Simulation summary

Task: estimate the r2SCAN meta-GGA result for Ag<sub>2</sub>BeS<sub>4</sub>Sn(123) surface (I-4) (remark: may be polar).
Answer: γ<sub>surf</sub> 0.54 J/m²

Task: estimate the r2SCAN meta-GGA result for HgNa<sub>2</sub>Pd<sub>9</sub>(113) surface (P4/mmm).
Answer: γ<sub>surf</sub> 0.99 J/m²

Task: estimate the r²SCAN+rVV10 result for SnTe(010) surface (Ama2).
Answer: γ<sub>surf</sub> 0.24 J/m²

Q: What does r2SCAN meta-GGA give for the (114) surface of Ta2Ru4SnGe (I41/amd)?
A: The γ<sub>surf</sub> is 1.95 J/m².

When CTi (Fm-3m) is measured, the mean surface energy is 1.19 J/m² (polycrystal).
Task: estimate the r2SCAN meta-GGA result for CTi(10-10) surface (P6<sub>3</sub>/mmc).
Answer: γ<sub>surf</sub> 2.26 J/m²

Task: estimate the r²SCAN+rVV10 result for Li<sub>3</sub>O<sub>4</sub>V(111) surface (I-42m).
Answer: γ<sub>surf</sub> 1.06 J/m²

Q: What does r2SCAN meta-GGA give for As<sub>6</sub>Ca<sub>8</sub>Cd<sub>7</sub>Se<sub>6</sub>(001) surface (Cm)?
A: The γ<sub>surf</sub> is 0.53 J/m².

Q: What does r2SCAN meta-GGA give for Ge<sub>5</sub>Pr<sub>2</sub>Ru<sub>3</sub>(111) surface (P4/mnc)?
A: The γ<sub>surf</sub> is 1.37 J/m².

Q: What does r²SCAN+U give for the (12-32) surface of NdCuO3 (R-3c)?
A: The γ<sub>surf</sub> is 1.42 J/m².

Q: What does r2SCAN meta-GGA give for B<sub>2</sub>CeInO<sub>6</sub>(10-17) surface (R-3) (remark: may be polar)?
A: The γ<sub>surf</sub> is 0.92 J/m².

Q: What does r²SCAN+U give for CuO<sub>6</sub>Ta<sub>2</sub>(110) surface (Immm)?
A: The γ<sub>surf</sub> is 1.15 J/m².

Task: estimate the r²SCAN+U+rVV10 result for Cu<sub>2</sub>O<sub>5</sub>Y<sub>2</sub>(102) surface (Pna2<sub>1</sub>) (remark: may be polar).
Answer: γ<sub>surf</sub> 1.40 J/m²

Q: What does r2SCAN meta-GGA give for the (0001) surface of RhZr2Te6 (P-3m1)?
A: The γ<sub>surf</sub> is 0.05 J/m².

Task: estimate the r2SCAN meta-GGA result for Mg<sub>2</sub>O<sub>4</sub>Ru(110) surface (P4<sub>1</sub>22).
Answer: γ<sub>surf</sub> 1.42 J/m²

Task: estimate the r²SCAN+rVV10 result for LiMgSb(203) surface (P4<sub>2</sub>/mmc).
Answer: γ<sub>surf</sub> 0.58 J/m²

Task: estimate the r2SCAN meta-GGA result for In<sub>2</sub>N<sub>7</sub>P<sub>3</sub>(110) surface (C2/c) (remark: perhaps lowered by a distortion).
Answer: γ<sub>surf</sub> 1.03 J/m²

Task: estimate the r2SCAN meta-GGA result for the (20-21) surface of Gd2RuO6 (P-3).
Answer: γ<sub>surf</sub> 0.95 J/m²

Task: estimate the r2SCAN meta-GGA result for BNi<sub>12</sub>Pd<sub>4</sub>(001) surface (Cmcm).
Answer: γ<sub>surf</sub> 2.02 J/m²

Q: What does r2SCAN meta-GGA give for the (100) surface of K3Nb3O6(BO3)2 (Pmc21) (another cut) (remark: may be polar)?
A: The γ<sub>surf</sub> is 1.54 J/m².

Task: estimate the r2SCAN meta-GGA result for Ca<sub>2</sub>Pd(21-30) surface (P-62m).
Answer: γ<sub>surf</sub> 0.63 J/m²

Q: What does r²SCAN+rVV10 give for ordered GaSb<sub>0.2</sub>As<sub>0.8</sub>(10-2) surface (P2<sub>1</sub>)?
A: The γ<sub>surf</sub> is 0.73 J/m².

Q: What does r²SCAN+rVV10 give for the (11-20) surface of Mg3Zr2Bi3 (P63/mcm)?
A: The γ<sub>surf</sub> is 0.50 J/m².

Task: estimate the r2SCAN meta-GGA result for Er<sub>2</sub>Ga<sub>3</sub>Pt<sub>9</sub>(001) surface (Cmcm).
Answer: γ<sub>surf</sub> 1.55 J/m²

Task: estimate the r2SCAN meta-GGA result for half-Heusler MgPtSb(110) surface.
Answer: γ<sub>surf</sub> 0.99 J/m²

Task: estimate the r²SCAN+rVV10 result for the (11-23) surface of MgAlSbSe (R3m) (remark: may be polar).
Answer: γ<sub>surf</sub> 0.86 J/m²

Q: What does r2SCAN meta-GGA give for LaO<sub>6</sub>Ru<sub>2</sub>Sr(010) surface (Pmn2<sub>1</sub>)?
A: The γ<sub>surf</sub> is 1.21 J/m².

Q: What does r2SCAN meta-GGA give for the (131) surface of PrRuGe2 (Cmcm)?
A: The γ<sub>surf</sub> is 1.03 J/m².

Q: What does r2SCAN meta-GGA give for Au<sub>2</sub>CaGe<sub>2</sub>(101) surface (I4/mmm)?
A: The γ<sub>surf</sub> is 0.72 J/m².

Task: estimate the r²SCAN+rVV10 result for Be<sub>2</sub>CaTe<sub>2</sub>(10-14) surface (R-3m).
Answer: γ<sub>surf</sub> 0.39 J/m²

Q: What does r2SCAN meta-GGA give for Cu<sub>4</sub>NiSr(010) surface (Cmmm) (without spin polarization)?
A: The γ<sub>surf</sub> is 1.32 J/m².

Task: estimate the r2SCAN meta-GGA result for the (1-20) surface of Mg8Zn3GaSe12 (P1) (remark: may be polar).
Answer: γ<sub>surf</sub> 0.47 J/m²

Task: estimate the r2SCAN meta-GGA result for the (001) surface of SrPd4Al (P4/mmm).
Answer: γ<sub>surf</sub> 0.95 J/m²